Simulation summary

We ran PBE on the (010) surface of α-ZrSi (Pnma) (7.6 Å film) and found that its surface energy per unit area is 1.8 J/m2. When the (11-20) facet of KYF4 (R-3m) (4.0 Å slab) is calculated with PBEsol, the surface energy per unit area is 0.3 J/m2. We ran PW91 on the (001) facet of huebnerite MnWO4 (10.0 Å slab) (remark: doubtful: it includes the strain energy of another functional's geometry) and found that its surface energy per unit area is 0.9 J/m2. We ran PBE on the (010) facet of Pd4Au3Ag2In3 (Imm2) (6.3 Å slab) and found that its surface energy per unit area is 0.9 J/m2. We ran PBEsol on the (0001) facet of ReFe3 (P63/mmc) (8.0 Å slab) (remark: doubtful) and found that its surface energy per unit area is 3.4 J/m2. When the (11-20) surface of Hg2Zn3S4Se (R3m) (5.9 Å film) is calculated with PBE (remark: doubtful: it includes the strain energy of another functional's geometry), the surface energy per unit area is 0.3 J/m2. We ran PBE on the (110) surface of chalcopyrite AgInSe2 (I-42d) (8.6 Å film) (remark: doubtful: it includes the strain energy of another functional's geometry) and found that its surface energy per unit area is 0.3 J/m2. We ran PBEsol on the (11-20) facet of MgCdZnO3 (P3m1) (6.2 Å slab) and found that its surface energy per unit area is 1.4 J/m2.